DFT results

Compound  Case  Method  Remark  log10 uptake-rate ratio, Mo(110) over SiO<sub>2</sub>, at 150 °C (lower bound)  log10 uptake-rate ratio, Mo(110) over SiO<sub>2</sub>, at 250 °C (lower bound)  Upper limit of log10 of the uptake rate on Mo(110) over that on SiO<sub>2</sub> at 150 °C  Upper limit of log10 of the uptake rate on Mo(110) over that on SiO<sub>2</sub> at 250 °C
bare molybdenum(110) versus amorphous SiO<sub>2</sub>, OH coverage 4.1 nm⁻²  initial uptake of tricarbonyl(cycloheptatriene)molybdenum after the inhibitor bis(dimethylamino)dimethylsilane (100 Pa; a layer with a one-molecule gap in each cell wherever it stays), precursor at 10 Pa  transition-state theory on rev-vdW-DF2//r2SCAN+rVV10 (no better than guessing on published processes)  this method missed its lab check on sticking probabilities; first steps on ideal surfaces, not a film's selectivity; one patch of a glass that a learned potential made; the limits are for a further step that takes 1 s or no time; the slab has a lower form; this approach missed its lab check on selectivity; uptake on Mo(110) may be too high; uptake on SiO2 is rough  15.7  13.7  19.5  17.7